When tetragonal Ni4MnCu3 (I4/mmm) (+1.5% biaxial strain in the (001) plane) is calculated with MACE-MPA-0 (machine-learned potential), the energy relative to the unstrained cell is 2.581 meV/atom and the mean in-plane stress, positive in tension is 2.274 GPa.

We ran GGA-PBE on rhombohedral Zn2SnSiO6 (R3) (+3% biaxial strain in the (0001) plane) (remark: doubtful) and found that its energy relative to the unstrained cell is 21.39 meV/atom.

We ran MACE-MPA-0 (machine-learned potential) on monoclinic Ga2AlPAs2 (C2) (+2.25% biaxial strain in the (001) plane, other dimensions held) and found that its energy relative to the unstrained cell is 11.60 meV/atom and its mean in-plane stress, positive in tension is 3.433 GPa.

We ran GFN1-xTB (tight binding) on CoNi3Si8 (Pmmm) (+3.38% shear strain between [001] and [100]) and found that its energy relative to the unstrained cell is 0.182 meV/atom and its shear stress is 0.224 GPa.